DFT results

Sr2CuO2Se (space group P4/mmm), (001) surface by r2SCAN -> adsorption energy of whole H2 in r2SCAN -0.10 eV
InRbTe2 (space group I4/mcm, No. 140) by r2SCAN -> density 5.06 g/cm³, energy above competing phases -65 meV/atom, cohesive energy 2.83 eV/atom
Ag4As2Ba (space group P42/mnm, No. 136) by r2SCAN -> shear modulus 28 GPa, Young's modulus 74 GPa
CCdZr2 (space group P63/mmc, No. 194) by r2SCAN -> volume 18.4 Å³/atom
CTaV2 (space group Cmcm, No. 63) by r2SCAN -> magnetic moment 0.00 μB/atom
Bi2OSr4 (space group I4mm, No. 107), Na dopant on a Sr site by the study of a defect (r2SCAN+rVV10, against HSE06's band edges) -> defect's formation energy in mid-gap, under the growth that favours it -0.13 eV
Mo4Nb3W2 (space group P-3m1, No. 164) by r2SCAN (remark: +1.02 eV and +0.77 eV on other faces) -> adsorption energy of C by r2SCAN 1.40 eV
tetragonal NbO5P by r2SCAN -> density 4.00 g/cm³, energy above competing phases -37 meV/atom, cohesive energy 6.12 eV/atom